Formula  Symmetry  System  Functional  Effective mass of electrons [m₀]
monoclinic magnesium cadmium zinc oxide (MgCdZnO$_{3}$)  #8  +0.5% (001) biaxial strain  r2SCAN  0.23
Al5PAs4  R3m  on the lattice of Ga5PAs4  LDA  0.36